Calculated properties

r2SCAN meta-GGA predicts that the metal with the most spin at an O vacancy holding one H (charge 0; with one electron trapped on metals) in non-crystalline Ga-Zn oxide of metal composition Ga:Zn = 1:5 (remark: not checked against measurements; a learned potential made the glass; the isotropic part lacks core polarization; such forms are almost never the stable ones; most sites may ionize in a larger cell) has an average ⁶⁷Zn A<sub>iso</sub> over 12 sites where that is Zn of 398 MHz, a min. A<sub>iso</sub>(⁶⁷Zn) of 12 sites where that is Zn of 308 MHz, an isotropic hyperfine coupling constant of ⁶⁷Zn, highest value over 12 sites where the atom is Zn of 640 MHz, a ⁶⁷Zn isotropic hyperfine constant a<sub>iso</sub>, 1σ over 12 sites where that metal is Zn of 93 MHz, an isotropic ⁶⁷Zn hyperfine coupling (mean over the 3 sites where it's bonded to 2 O) of 526 MHz and an isotropic ⁶⁷Zn hyperfine coupling (mean over the 9 sites where it's bonded to 3 O) of 355 MHz. r2SCAN meta-GGA predicts that a Zn atom (neighbours O at 1.94, 1.96, 2.03 and 2.08 Å; nearest metal Zn at 2.90 Å; 4.67 Å from the defect) at an O vacancy holding one H (charge 0; as H on metal; the missing O was bonded to 3 In and 1 Zn; nearest metals Zn at 2.3 Å, In at 2.3 Å, In at 2.3 Å, In at 2.6 Å and In at 3.0 Å) in amorphous In-Ga-Zn oxide (In:Ga:Zn = 1:3:6) (remark: not checked against measurements; a learned potential made the glass; it may ionize in a larger cell; the isotropic part lacks core polarization; this form is never the stable one in HSE06) has a zinc-67 isotropic hyperfine constant of 47.7 MHz, a ⁶⁷Zn hyperfine tensor eigenvalue closest to zero of 46.5 MHz, a ⁶⁷Zn hyperfine coupling A<sub>yy</sub> (intermediate-magnitude principal value) of 47.1 MHz and a largest-magnitude principal value of the ⁶⁷Zn hyperfine tensor of 49.4 MHz. r2SCAN meta-GGA predicts that a Zn atom (neighbours O at 1.89, 2.00, 2.02 and 2.03 Å; nearest metal Zn at 2.76 Å; 5.36 Å from the defect) at an O vacancy holding one H (charge 0; as H on metal; the missing O was bonded to 2 In and 2 Zn; nearest metals In at 1.9 Å, Zn at 2.2 Å, In at 2.3 Å, Zn at 2.3 Å and In at 3.3 Å) in amorphous In-Ga-Zn oxide (In:Ga:Zn = 4:2:3) (remark: not checked against measurements; a learned potential made the glass; the isotropic part lacks core polarization; this form is never the stable one in HSE06) has a zinc-67 isotropic hyperfine constant of 7.1 MHz, a ⁶⁷Zn hyperfine tensor eigenvalue closest to zero of 6.4 MHz, a ⁶⁷Zn hyperfine coupling A<sub>yy</sub> (intermediate-magnitude principal value) of 6.8 MHz and a largest-magnitude principal value of the ⁶⁷Zn hyperfine tensor of 8.1 MHz. HSE06 on r2SCAN geometries gives a Zn atom (neighbours O at 1.95, 1.96 and 1.96 Å; nearest metal Ga at 2.89 Å; 1.72 Å from the defect) at an O vacancy with one H 3.6 Å away (charge 0; as H on metal; the missing O was bonded to 3 In and 1 Ga; the metals nearest to the vacant site are Zn at 1.7 Å, Ga at 1.8 Å, In at 2.5 Å, Zn at 2.9 Å and Zn at 3.5 Å) in a-In–Ga–Zn–O with cation ratio In:Ga:Zn = 3:1:2 (remark: not checked against measurements; a learned potential made the glass; the isotropic part lacks core polarization; this form is never the stable one in HSE06) a zinc-67 isotropic hyperfine constant of 164 MHz, a ⁶⁷Zn hyperfine tensor eigenvalue closest to zero of 155 MHz, a ⁶⁷Zn hyperfine coupling A<sub>yy</sub> (intermediate-magnitude principal value) of 156 MHz and a largest-magnitude principal value of the ⁶⁷Zn hyperfine tensor of 181 MHz. r2SCAN meta-GGA gives a Zn atom (neighbours O at 1.87, 1.94 and 2.00 Å; nearest metal In at 2.96 Å; 2.36 Å from the defect) at an O vacancy with one H 2.7 Å away (charge 0; as H on metal; the missing O was bonded to 3 In; the metals nearest to the vacant site are In at 1.7 Å, Zn at 2.4 Å, In at 2.5 Å, Zn at 2.5 Å and Zn at 3.2 Å) in amorphous In-Zn oxide (In:Zn = 2:1) (remark: not checked against measurements; a learned potential made the glass; the structure isn't a minimum in HSE06; it may ionize in a larger cell; the isotropic part lacks core polarization; this form is never the stable one in HSE06) a zinc-67 isotropic hyperfine constant of -13.5 MHz, a ⁶⁷Zn hyperfine tensor eigenvalue closest to zero of -6.8 MHz, a ⁶⁷Zn hyperfine coupling A<sub>yy</sub> (intermediate-magnitude principal value) of -14.2 MHz and a largest-magnitude principal value of the ⁶⁷Zn hyperfine tensor of -19.5 MHz. LAK on r2SCAN geometries gives a Zn atom (neighbours O at 1.88 and 1.89 Å; H at 1.56 Å; nearest metal Zn at 2.93 Å; 1.56 Å from the defect) at an O vacancy with one H 2.5 Å away (charge 0; as H on metal; the missing O was bonded to 1 Ga and 2 Zn; the metals nearest to the vacant site are Ga at 1.7 Å, Zn at 1.8 Å, Zn at 2.2 Å, Ga at 3.5 Å and Zn at 3.6 Å) in amorphous InGaZnO4 of low density (5.24 g/cm³) (remark: not checked against measurements; a learned potential made the glass; the isotropic part lacks core polarization; this form is never the stable one in HSE06) a zinc-67 isotropic hyperfine constant of -13.7 MHz, a ⁶⁷Zn hyperfine tensor eigenvalue closest to zero of -9.9 MHz, a ⁶⁷Zn hyperfine coupling A<sub>yy</sub> (intermediate-magnitude principal value) of -14.7 MHz and a largest-magnitude principal value of the ⁶⁷Zn hyperfine tensor of -16.6 MHz. LAK on r2SCAN geometries predicts that a Zn atom (neighbours O at 1.92, 1.95 and 2.03 Å; nearest metal Ga at 2.56 Å; 2.07 Å from the defect) at an O vacancy with one H 3.7 Å away (charge 0; as H on metal; the missing O was bonded to 3 Ga; the metals nearest to the vacant site are Ga at 1.5 Å, Zn at 2.1 Å, Ga at 2.6 Å, Ga at 3.1 Å and In at 4.0 Å) in a-In–Ga–Zn–O with cation ratio In:Ga:Zn = 1:4:1 (remark: not checked against measurements; a learned potential made the glass; the isotropic part lacks core polarization; this form is never the stable one in HSE06) has a zinc-67 isotropic hyperfine constant of 250 MHz, a ⁶⁷Zn hyperfine tensor eigenvalue closest to zero of 233 MHz, a ⁶⁷Zn hyperfine coupling A<sub>yy</sub> (intermediate-magnitude principal value) of 239 MHz and a largest-magnitude principal value of the ⁶⁷Zn hyperfine tensor of 277 MHz. r2SCAN meta-GGA predicts that a Zn atom (neighbours O at 1.96, 1.98, 2.01 and 2.03 Å; nearest metal Zn at 3.06 Å; 2.44 Å from the defect) at interstitial H (charge 0; as unbonded H; nearest metals Zn at 2.4 Å, Ga at 2.6 Å, Ga at 2.7 Å, Ga at 2.7 Å and Ga at 2.8 Å) in amorphous Ga-Zn oxide (Ga:Zn = 5:1) (remark: a learned potential made the glass; the isotropic part lacks core polarization; this form is never the stable one in HSE06) has a zinc-67 isotropic hyperfine constant of -11.5 MHz, a ⁶⁷Zn hyperfine tensor eigenvalue closest to zero of -11.0 MHz, a ⁶⁷Zn hyperfine coupling A<sub>yy</sub> (intermediate-magnitude principal value) of -11.5 MHz and a largest-magnitude principal value of the ⁶⁷Zn hyperfine tensor of -11.9 MHz. r2SCAN meta-GGA gives a Zn atom (neighbours O at 2.00, 2.01 and 2.03 Å; H at 1.62 Å; nearest metal Ga at 2.77 Å; 1.59 Å from the defect) at an O vacancy holding one H (charge 0; as H on metal; the missing O was bonded to 1 Ga and 2 Zn; nearest metals Zn at 1.6 Å, Ga at 1.9 Å, Zn at 1.9 Å, Ga at 3.3 Å and Ga at 3.4 Å) in non-crystalline Ga-Zn oxide of metal composition Ga:Zn = 1:1 (remark: not checked against measurements; a learned potential made the glass; the isotropic part lacks core polarization; this form is never the stable one in HSE06) a zinc-67 isotropic hyperfine constant of -19.3 MHz, a ⁶⁷Zn hyperfine tensor eigenvalue closest to zero of -9.4 MHz, a ⁶⁷Zn hyperfine coupling A<sub>yy</sub> (intermediate-magnitude principal value) of -20.5 MHz and a largest-magnitude principal value of the ⁶⁷Zn hyperfine tensor of -28.2 MHz. HSE06 on r2SCAN geometries gives a Zn atom (neighbours O at 1.95, 2.01, 2.04 and 2.05 Å; nearest metal Zn at 2.78 Å; 2.26 Å from the defect) at an O vacancy with one H 2.7 Å away (charge 0; as H on metal; the missing O was bonded to 1 In and 2 Zn; the metals nearest to the vacant site are In at 1.7 Å, Zn at 2.2 Å, Zn at 2.5 Å, Zn at 2.6 Å and Zn at 3.1 Å) in non-crystalline In-Zn oxide of metal composition In:Zn = 1:5 (remark: not checked against measurements; a learned potential made the glass; the isotropic part lacks core polarization; this form is never the stable one in HSE06) a zinc-67 isotropic hyperfine constant of -3.5 MHz, a ⁶⁷Zn hyperfine tensor eigenvalue closest to zero of -3.3 MHz, a ⁶⁷Zn hyperfine coupling A<sub>yy</sub> (intermediate-magnitude principal value) of -3.5 MHz and a largest-magnitude principal value of the ⁶⁷Zn hyperfine tensor of -3.8 MHz. HSE06 on r2SCAN geometries gives a Zn atom (neighbours O at 1.94, 1.97, 1.97 and 2.34 Å; nearest metal Ga at 2.98 Å; 3.84 Å from the defect) at an O vacancy (charge +1; the missing O was bonded to 2 Ga and 1 Zn; nearest metals Ga at 1.7 Å, Zn at 2.3 Å, Ga at 3.1 Å, Ga at 3.3 Å and Ga at 3.4 Å) in amorphous Ga-Zn oxide (Ga:Zn = 2:1) (remark: not checked against measurements; a learned potential made the glass; it may ionize in a larger cell; the isotropic part lacks core polarization; this form is never the stable one in HSE06) a zinc-67 isotropic hyperfine constant of 20.9 MHz, a ⁶⁷Zn hyperfine tensor eigenvalue closest to zero of 20.1 MHz, a ⁶⁷Zn hyperfine coupling A<sub>yy</sub> (intermediate-magnitude principal value) of 20.6 MHz and a largest-magnitude principal value of the ⁶⁷Zn hyperfine tensor of 22.1 MHz. LAK on r2SCAN geometries predicts that a Zn atom (neighbours O at 2.00, 2.03, 2.13, 2.18 and 2.23 Å; nearest metal Zn at 2.59 Å; 1.83 Å from the defect) at an O vacancy with one H 2.7 Å away (charge 0; as H on metal; the missing O was bonded to 1 In and 3 Zn; the metals nearest to the vacant site are Zn at 1.8 Å, Zn at 1.9 Å, Zn at 1.9 Å, In at 2.6 Å and In at 2.9 Å) in non-crystalline In-Zn oxide of metal composition In:Zn = 1:2 (remark: not checked against measurements; a learned potential made the glass; it may ionize in a larger cell; the isotropic part lacks core polarization; this form is never the stable one in HSE06) has a zinc-67 isotropic hyperfine constant of 20.7 MHz, a ⁶⁷Zn hyperfine tensor eigenvalue closest to zero of 15.4 MHz, a ⁶⁷Zn hyperfine coupling A<sub>yy</sub> (intermediate-magnitude principal value) of 18.9 MHz and a largest-magnitude principal value of the ⁶⁷Zn hyperfine tensor of 27.9 MHz.